Computed values

GGA-PBE gives ordered Ga0.25Al0.75P0.5Sb0.5 (P-4m2) (remark: doubtful) a mean electronic relative permittivity of 11.79 and a long-wavelength refractive index (mean over directions) of 3.434.
MACE-MPA-0 (machine-learned potential) gives a sheet of PbO (+1.5% biaxial strain in its plane) an energy relative to the unstrained cell of 2.665 meV/atom and a mean in-plane stress, positive in tension of 0.632 N/m.